Computed values

Sn-substitutional In in freestanding ML 1T-SnS<sub>2</sub> was studied in r2SCAN+rVV10 (remark: the same atoms are lower as another defect; such values missed their lab check), where its transition level above valence band (+2/+1) equals -0.61 eV, its transition level below conduction band (+2/+1) equals 2.56 eV and its transition level relative to the vacuum level (+2/+1) equals -7.72 eV.
The reaction N-H* + HfCp(NMe2)3 → N-Hf(C5H5)(NMe2)2* + HNMe2 (HfCp(NMe2)3 = (cyclopentadienyl)tris(dimethylamido)hafnium) at a full inhibitor layer of 2,2,6,6-tetramethyl-3,5-heptanedione (enol) (bound by Hthd + NH2* → C11H19O2* + NH3; 1.7 per nm²), less one molecule per cell, on a-Si<sub>3</sub>N<sub>4</sub> with 4.3 NH<sub>2</sub>/nm² and 4.3 NH/nm² (1.16 nm² supercell) was studied in r2SCAN+rVV10 (remark: one patch of a glass that a learned potential made; the reference layer relaxed to a lower form; the slab has a lower form), where its Bader charge of the reacting H atom at the transition state equals 0.47 e and its Bader charge of the reacting Hf atom at the transition state equals 2.39 e.
Within r2SCAN meta-GGA, wurtzite-structure AlN with 16.7% of its cation sites occupied by Sc ((0001) film, ε<sub>xx</sub> = ε<sub>yy</sub> = +2%, single SQS cell (Al<sub>40</sub>Sc<sub>8</sub>N<sub>48</sub>)) (remark: the same calculation in r2SCAN+rVV10 missed its lab check) is found to have an optical permittivity perpendicular to c of 4.62 and an optical permittivity along c of 4.84.
Be/Si co-substituted wurtzite AlN with cation-site fractions of 25% Be and 25% Si (0 GPa, Al<sub>24</sub>Be<sub>12</sub>Si<sub>12</sub>N<sub>48</sub> quasirandom supercell, single configuration, one polar domain) was studied in HSE06 hybrid DFT (remark: not checked against measurements), where its elastic constant C11 equals 411 GPa, its elastic constant C12 equals 125 GPa, its elastic constant C13 equals 104 GPa, its elastic constant C33 equals 410 GPa and its elastic constant C44 equals 130 GPa.
SnZr<sub>2</sub>C MAX phase (at the r2SCAN equilibrium geometry) was studied in LAK, where its mean Fermi velocity equals 7.50 ×10⁵ m/s.
Within HSE06 hybrid DFT, Os<sub>Hf</sub> in m-HfO<sub>2</sub> (lowest-energy configuration for each charge state) (remark: the supercell may bias an open shell's anisotropy; not checked against measurements) is found to have a slope of the formation energy with tensile biaxial strain in the (001) plane (charge 0) of 93 meV/% and a slope of the formation energy with tensile strain under uniaxial stress along [100] (charge 0) of 6 meV/%.
Within r2SCAN+rVV10//rev-vdW-DF2, the reaction HCOOH* → HCO* + OH* on Mo(110) precovered with 7.1 F per nm² (1.12 nm² cell) (remark: the same calculation in rev-vdW-DF2 missed its lab check on clean surfaces' barriers; the barrier may be too high, as the path starts above the reactants' lowest state; the layer rearranges into a higher form than its reference, and a lower one may exist) is found to have an energy of the transition state less that on the clean surface, both relative to the gas of 0.37 eV.
monoclinic HfO<sub>2</sub>, space group P21/c, doped with ytterbium (18.8% of cation sites) and containing 4.69% compensating oxygen vacancies (fully relaxed Hf<sub>26</sub>Yb<sub>6</sub>O<sub>61</sub> supercell, one special quasi-random structure) was studied in r2SCAN+rVV10, where its effective coordination number of Yb equals 6.5, its mean bond length of Yb equals 2.244 Å, its effective coordination number of Hf equals 6.4, its mean bond length of Hf equals 2.115 Å, its effective coordination number of O equals 3.4 and its mean bond length of O equals 2.133 Å.
Within LAK on r2SCAN geometries, an O atom (bonded to 1 In, 1 Ga and 1 Zn; 3.80 Å from the defect) at interstitial H (charge -1; as a hydroxyl; nearest metals In at 2.6 Å, In at 2.6 Å, Ga at 2.7 Å, Zn at 2.8 Å and In at 3.1 Å) in amorphous 3:1:2 indium-gallium-zinc oxide (remark: such values missed their lab check; a learned potential made the glass; it may ionize in a larger cell; metals trap two of the electrons, and in HSE06 such forms are almost never as stable as charge +1) is found to have a quadrupole coupling C_Q of ¹⁷O of 3.93 MHz.
Isopropoxodimethylaluminium adsorbed on amorphous SiO<sub>2</sub> with 4.1 OH/nm² (surface cell area 1.45 nm², p = 10 Pa) was studied in transition-state theory on HSE06-D3(BJ)//r2SCAN+rVV10 (remark: not checked against measurements; one patch of a glass that a learned potential made; the reference surface relaxed to a lower form; the slab has a lower form), where its log10 of the equilibrium fractional coverage by the intact molecule, ignoring reactions (250 °C) equals -0.1.
Within harmonic transition-state theory on RPBE//rev-vdW-DF2, the reaction HCHO* → CH2* + O* on Al/Ir-terminated IrAl(110) is found to have a log10 of the forward rate constant in s⁻¹ (200 °C) of 8.0, a log10 of the forward rate constant in s⁻¹ (300 °C) of 8.9, a log10 of the forward rate constant in s⁻¹ (400 °C) of 9.6, a log10 of the backward rate constant in s⁻¹ (300 °C, per site at unit coverages) of 5.4 and a log10 of the reaction probability per collision from the gas (300 °C) of -4.3.
Within HSE06 on r2SCAN geometries, an O atom (bonded to 2 In and 3 Zn; to 1 In and 3 Zn without the defect; 3.58 Å from the defect) at interstitial H (charge +1; as a hydroxyl; nearest metals In at 2.5 Å, Zn at 2.6 Å, In at 2.6 Å, Zn at 2.7 Å and Ga at 2.9 Å) in underdense amorphous InGaZnO<sub>4</sub> of density 5.53 g/cm³ (remark: such values missed their lab check; a learned potential made the glass; includes a lasting rearrangement of the glass) is found to have a quadrupole coupling C_Q of ¹⁷O of -2.17 MHz.
Within r2SCAN+rVV10 with PBEsol's Born charges and ε∞, rutile-structured TiO<sub>2</sub> with Ta-for-Ti and N-for-O substitutions (2 and 2, respectively, per 8-f.u. supercell) (lowest-energy configuration found, relaxed to zero stress, space group P1, ideal rutile axes with a ≤ b, single domain at 0 K and constant strain) (remark: this method missed its lab check; the cell is polar, so this may be a frozen ferroelectric's response; undoped rutile TiO2 comes out much too soft) is found to have a lowest principal static permittivity of 117, a middle principal static permittivity of 147 and a highest principal static permittivity of 181.
O vacancy near the amorphous HfO<sub>2</sub>/amorphous SiO<sub>2</sub> interface (0.8 Å into the amorphous SiO2 from interface 1, total charge +1, reaction: H in the O vacancy → the vacancy + H on a nearby anion) was studied in HSE06 + transition-state theory with a kT/h prefactor (remark: one path at one site in one model; not checked against measurements), where its log10 of the zero-point-corrected forward rate per second (at 125 °C) equals 0.0, its log10 of the zero-point-corrected forward rate per second (at 400 °C) equals 5.5, its log10 of the zero-point-corrected reverse rate per second (at 125 °C) equals -7.8 and its log10 of the zero-point-corrected reverse rate per second (at 400 °C) equals 0.9.
Within RPBE + defect scattering theory, Sb<sub>Ag</sub> in Ag (Fm-3m, No. 225) is found to have a residual resistivity in the dilute limit of 7.32 μΩ cm per at.%.
An O atom (bonded to 2 In and 2 Zn; 3.34 Å from the defect) at an O vacancy (charge 0; the missing O was bonded to 2 In and 2 Zn; nearest metals Zn at 1.6 Å, In at 2.0 Å, Zn at 2.1 Å, In at 2.3 Å and Zn at 3.4 Å) in amorphous oxide of In and Zn in the atomic ratio 1:1 was studied in HSE06 on r2SCAN geometries (remark: such values missed their lab check; a learned potential made the glass; it may ionize in a larger cell), where its quadrupole coupling C_Q of ¹⁷O equals 2.03 MHz.